Calculated properties

At the MACE-MPA-0+D3(BJ) (machine-learned potential) level, a neutral arsenic monovacancy (site 4 of 6) in In6GaNAs6 [P1] (42-atom cell, chemical potentials of the pure elements) shows a ΔE_f of 1.29 eV.
At the HSE12 level, Ti2Ni2CuAl5 [P4/mbm] shows a computed band-gap energy of 0.00 eV.
According to r2SCAN, tellurium-site chlorine (3-fold site) in Rh5Te8 [P-3m1] (1 out of 16) has a density of states within about 0.4 eV of the Fermi energy of 0.505 states/eV per atom.
According to HSE06, Pd substituting for Ag (14-fold site) in Mg4Au2Ag3 [P-3m1] (1 in 12) has a density of states within about 0.4 eV of the Fermi energy of 0.250 states/eV per atom.
At the r2SCAN level, a (10-10) slab of Nb2RuCo3 [P63/mmc] (4.1-Å-thick slab) shows a density of states within about 0.2 eV of the Fermi energy of 0.932 states/eV per atom, a spin polarization near the Fermi level of -13.63 % and a largest on-site spin moment of 1.809 μ_B.
At the HSE06 level, Ti2VO6 [P42/mnm] (remark: doubtful) shows a computed widest band gap in the vicinity of the Fermi level of 2.231 eV.
At the HSE06 level, NiBi2O6 [P42/mnm] (remark: doubtful) shows a magnetic moment of 0.22 μ_B/atom.
At the HSE06 level, a neutral Fe vacancy in Ba2FeTaO6 [Fm-3m] (40-atom cell) (remark: not the ground state; doubtful: the moment doesn't fit the electron count, so bands are partly filled on this k-mesh) shows a computed widest band gap in the vicinity of the Fermi level of 1.940 eV, a computed HOMO-LUMO gap of 0.000 eV, a total magnetization of the cell of 16.99 μ_B and a largest on-site spin moment of 4.189 μ_B.
According to MACE-MPA-0 (machine-learned potential), SrAgO2 [P4/mmm] has an elastic stiffness constant C44 of 18.90 GPa, a Voigt-Reuss-Hill Poisson ratio ν_VRH of 0.287, a longitudinal sound velocity v_l (polycrystalline) of 4.707 km/s, a polycrystalline transverse sound velocity of 2.573 km/s and a Debye temperature Θ_D from the average sound velocity of 343.8 K.
At the vdW-DF2 level, Re3SnS4Te4 [R3m] shows a density of states within about 0.4 eV of the Fermi energy of 0.430 states/eV per atom.
At the HSE06 level, a (100) slab of Ag7Al [I4/mmm] (4.0-Å-thick slab) (remark: doubtful: it includes the strain energy of another functional's geometry) shows a surface formation energy of 0.91 J m-2.
At the HSE06 level, Mn3P [I-4] shows a density of states within about 0.4 eV of the Fermi energy of 0.341 states/eV per atom, a spin polarization near the Fermi level of -6.88 % and a largest on-site spin moment of 3.284 μ_B.
According to r2SCAN+SOC, a neutral mercury monovacancy in Pd5HgP [P4/mmm] (28 atoms/cell) has a density of states within about 0.4 eV of the Fermi energy of 0.480 states/eV per atom.
According to PBEsol, a (101) slab of FeRh3Al2 [P4/mmm] (5.6-Å-thick slab) has a computed band-gap energy of 0.00 eV.
At the SOGGA level, indium-site lead in In2S2Se [C2/c] (1 out of 12) (remark: doubtful: it includes the strain energy of another functional's geometry) shows a substitutional energy of 1.19 eV.
According to r2SCAN+D4, gold-site gallium (site 3 of 3) in Au5Ag [P-6m2] (20% Ga substitution) has a density of states within about 0.4 eV of the Fermi energy of 0.262 states/eV per atom.
At the PET-OMat-S+D3(BJ) (machine-learned potential) level, neutral gallium on the indium site (site 1 of 7) in In7GaAs5Sb3 [R3m] (48-atom cell, chemical potentials of the pure elements) shows a ΔE_f of 0.00 eV.
At the r2SCAN+SOC level, a neutral hydrogen interstitial in In2AlN2As [P3m1] (24-atom cell, chemical potentials of the pure elements) (remark: doubtful: it includes the strain energy of another functional's geometry) shows a ΔE_f of 0.70 eV.
At the HSE06 level, phosphorus-site silicon in KInP2S7 [C2] (1 out of 6) (remark: doubtful: it includes the strain energy of another functional's geometry) shows a substitutional energy of 0.38 eV.
According to HSE06, vanadium-site aluminum in SrVSi2O7 [P21/m] (1 out of 4) has a computed HOMO-LUMO gap of 0.450 eV, a total magnetization of the cell of 2 μ_B and a largest on-site spin moment of 0.773 μ_B.
At the PET-OMat-S (machine-learned potential) level, cesium-site rubidium in CsYbCl3 [R-3m] (1 out of 7) shows a substitutional energy of 0.20 eV.
At the HSE06 level, Ga substituting for Zr in monoclinic ZrO2 [P21/c] (1 in 8) (remark: doubtful: it includes the strain energy of another functional's geometry) shows a substitutional energy of 8.63 eV.
At the r2SCAN+rVV10 level, Cu2Sn3 [P63/mmc] shows a density of states within about 0.2 eV of the Fermi energy of 0.379 states/eV per atom.
According to PBEsol, ordered In0.6Ga0.4P [I-4m2] has a polycrystalline transverse sound velocity of 2.894 km/s and a Debye temperature Θ_D from the average sound velocity of 336.6 K.
According to HISS, a (100) slab of Pb3SnSe4 [I4/mmm] (6.1-Å-thick slab) has an electron affinity χ of 2.89 eV.
According to MACE-MPA-0 (machine-learned potential), LaRh2O6 [P-31m] has an E_f of -1.64 eV per atom.
According to HISS, Ca4CoNi3O4 [Fmmm] has a magnetic moment of 0.09 μ_B/atom.
According to LAK, Sr2SbAsO6 [C2/m] has an effective mass of electrons of 0.32 m₀.
According to PBEsol, a (10-10) slab of Y2Fe3Al [P63/mmc] (8.9-Å-thick slab) has a surface formation energy of 1.56 J m-2.
According to r2SCAN, a (11-20) slab of Zr4SnC2Se [P-6m2] (6.8-Å-thick slab) has a nearest-neighbor distance averaged over all atoms of 2.374 Å, a slab thickness between the outermost nuclei of 5.982 Å and a minimum distance between any two atoms of 2.176 Å.
According to PBEsol, ScTe2 [Immm] has a wavenumber of the lowest-lying optical phonon at the Brillouin zone centre (negative if imaginary) of 69.69 cm-1.
At the r2SCAN+rVV10 level, a neutral Se vacancy (site 7 of 7) in WMo3Se7Te [Pm] (24-atom cell, from the pure elements) shows a ΔE_f of 3.19 eV.